DFT results

ordered Hf₀.₁₂₅Zr₀.₈₇₅N (space group C2/m, #12) was studied in GGA-PBE, where its D(E) averaged from about 0.4 eV below to about 0.4 eV above EF equals 0.312 states/eV per atom.

Sn2Se3Te (space group P-3m1) (on the lattice of Pt2Se3Te) was studied in r²SCAN (remark: doubtful), where its D(E) averaged from about 0.4 eV below to about 0.4 eV above EF equals 0.263 states/eV per atom.

CoNiSi4 (space group R-3m) (-0.8% biaxial strain in the (0001) plane) was studied in GGA-PBEsol, where its D(E) averaged from about 0.4 eV below to about 0.4 eV above EF equals 0.194 states/eV per atom, its strain-induced change in total energy equals 2.079 meV atom⁻¹ and its average of the two in-plane principal stresses (tension taken as positive) equals -3.143 GPa.

Within GGA-PBEsol, Co4NiSi10 (space group I4/mmm) is found to have a D(E) averaged from about 0.4 eV below to about 0.4 eV above EF of 0.277 states/eV per atom.

TaWSe₂Te₂ (space group P3m1, #156) was studied in GGA-PBEsol, where its D(E) averaged from about 0.4 eV below to about 0.4 eV above EF equals 0.421 states/eV per atom.

lacunar spinel GaMo₄Se₈ was studied in GGA-PBE (remark: doubtful: the average over energy may be far from the value at the Fermi level itself, and can even change the other way), where its D(E) averaged from about 0.4 eV below to about 0.4 eV above EF equals 0.388 states/eV per atom.

Within GGA-PBEsol, ordered Ta₀.₅Nb₀.₅C (space group P6̄, #174) is found to have a D(E) averaged from about 0.4 eV below to about 0.4 eV above EF of 0.583 states/eV per atom.

Within GGA-PBEsol, V₃Nb₂TaN₆ (space group Pm, #6) (-1% axial strain in the [010] direction) is found to have a D(E) averaged from about 0.4 eV below to about 0.4 eV above EF of 0.175 states/eV per atom, a strain-induced change in total energy of 1.636 meV atom⁻¹ and a σ (uniaxial, tension positive) of -5.360 GPa.

MoW₂NbSe₈ (space group Imm2, #44) was studied in optB88-vdW (remark: doubtful), where its D(E) averaged from about 0.4 eV below to about 0.4 eV above EF equals 0.285 states/eV per atom.

hexagonal nickel selenide (space group P6₃/mmc, #194) was studied in rSCAN, where its D(E) averaged from about 0.4 eV below to about 0.4 eV above EF equals 0.646 states/eV per atom.

Ni₂TaHf₂Si₃ (space group Cm, #8) (-2.4% biaxial strain parallel to (001), zero out-of-plane strain) was studied in TPSS, where its D(E) averaged from about 0.4 eV below to about 0.4 eV above EF equals 0.411 states/eV per atom.

Within GGA-PBE, Mo4Co3Ni5Sn4 (space group P-43m) is found to have a D(E) averaged from about 0.4 eV below to about 0.4 eV above EF of 1.270 states/eV per atom.

Within LDA, MnLa₂Sb₄ (space group P4̄m2, #115) (under +3.6% shear between [100] and [001]) is found to have a D(E) averaged from about 0.4 eV below to about 0.4 eV above EF of 0.447 states/eV per atom and a maximum local spin moment of 3.578 μ_B.

Cu₅Ni₅La₂ (space group Amm2, #38) (-4.5% biaxial strain parallel to (001), zero out-of-plane strain) was studied in optB88-vdW, where its D(E) averaged from about 0.4 eV below to about 0.4 eV above EF equals 0.478 states/eV per atom.

MoTiN₂ (space group P6̄m2, #187) was studied in GGA-PBE, where its D(E) averaged from about 0.4 eV below to about 0.4 eV above EF equals 0.462 states/eV per atom, its spin polarisation near the Fermi level equals 3.85 %, its maximum local spin moment equals 0.341 μ_B and its energy difference ΔE with respect to the P63/mmc ordered configuration equals -7.156 meV atom⁻¹.

Within LDA, W₃TaTi₄C₄ (space group Cm, #8) (+3% biaxial strain parallel to (001)) is found to have a D(E) averaged from about 0.4 eV below to about 0.4 eV above EF of 0.664 states/eV per atom.

Co3NiSi8 (space group Cmmm) was studied in LDA, where its D(E) averaged from about 0.4 eV below to about 0.4 eV above EF equals 0.272 states/eV per atom.

Within GGA-PBEsol, MoV₂TiN₄ (space group P3m1, #156) (ordered P3m1 structure with 9% unlike-atom pairs) is found to have a D(E) averaged from about 0.4 eV below to about 0.4 eV above EF of 0.394 states/eV per atom.

Zr₂HfN₃ (space group P3̄m1, #164) (+2% biaxial strain parallel to (0001)) was studied in revPBE, where its D(E) averaged from about 0.4 eV below to about 0.4 eV above EF equals 0.332 states/eV per atom.

NiCo₂RuSi₈ (space group Pmmm, #47) was studied in LDA, where its D(E) averaged from about 0.4 eV below to about 0.4 eV above EF equals 0.353 states/eV per atom.

Within GGA-PBE, ordered MnGa₀.₅Al₀.₅Sn (space group P4mm, #99) (AFM, alternating (110) planes) is found to have a D(E) averaged from about 0.4 eV below to about 0.4 eV above EF of 0.657 states/eV per atom, a maximum local spin moment of 2.417 μ_B and a ΔE vs. FM start of 63.22 meV per Mn atom.

Within GGA-PBE, FeSr₃TeO₇ (space group I4mm, #107) (remark: doubtful) is found to have a D(E) averaged from about 0.4 eV below to about 0.4 eV above EF of 0.204 states/eV per atom and a spin polarisation near the Fermi level of -39.17 %.

CuSe (space group Cmcm) (+2.25% uniaxial strain along [001]) was studied in MS2, where its D(E) averaged from about 0.4 eV below to about 0.4 eV above EF equals 0.346 states/eV per atom.

Within vdW-DF-cx, CdSnO₂ (space group P4mm, #99) (pressure: 1 GPa) (remark: doubtful: the average over energy may be far from the value at the Fermi level itself, and can even change the other way) is found to have a D(E) averaged from about 0.4 eV below to about 0.4 eV above EF of 0.304 states/eV per atom.

CrNb₄ZrN₆ (space group P3m1, #156) was studied in GGA-PBEsol, where its D(E) averaged from about 0.4 eV below to about 0.4 eV above EF equals 0.427 states/eV per atom, its spin polarisation near the Fermi level equals -1.75 % and its maximum local spin moment equals 2.116 μ_B.

HfWO4 (space group Pc) was studied in GGA-PBEsol, where its D(E) averaged from about 0.4 eV below to about 0.4 eV above EF equals 0.336 states/eV per atom.

ordered Ta₂.₅Nb₀.₅CN₂ (space group Cm, #8) (+3% axial strain in the [001] direction) was studied in r²SCAN, where its D(E) averaged from about 0.4 eV below to about 0.4 eV above EF equals 0.218 states/eV per atom, its strain-induced change in total energy equals 13.36 meV atom⁻¹ and its σ (uniaxial, tension positive) equals 12.30 GPa.

Within PBE+D3(BJ), ordered PtSSe₀.₅Te₀.₅ (space group Pm, #6) is found to have a D(E) averaged from about 0.4 eV below to about 0.4 eV above EF of 0.373 states/eV per atom.

Within GGA-PBE, Nb₅TaP₆ (space group Imm2, #44) (+2.4% biaxial strain parallel to (010), zero out-of-plane strain) is found to have a D(E) averaged from about 0.4 eV below to about 0.4 eV above EF of 0.284 states/eV per atom, a strain-induced change in total energy of 22.49 meV atom⁻¹ and an average of the two in-plane principal stresses (tension taken as positive) of 9.173 GPa.

Hf₇CN₆ (space group R3̄m, #166) (+1% biaxial strain parallel to (0001)) was studied in vdW-DF, where its D(E) averaged from about 0.4 eV below to about 0.4 eV above EF equals 0.287 states/eV per atom.

Within GGA-PBE, RuZr₃Hf₃N₇ (space group I4mm, #107) is found to have a D(E) averaged from about 0.4 eV below to about 0.4 eV above EF of 0.357 states/eV per atom.

Within r2SCAN+rVV10, iron (space group I4/mmm, #139) is found to have a D(E) averaged from about 0.4 eV below to about 0.4 eV above EF of 1.073 states/eV per atom and a maximum local spin moment of 2.414 μ_B. In the lab, Fe (γ (fcc), Fm-3m) shows an ordered moment of 0.7 μB (for Fe, approximate, metastable γ-Fe at low temperature).